Crystal	measured	Theory	Theoretical bandgap [eV]
scheelite-type PbWO4	band gap 3.9 eV (scheelite)	HSE	4.43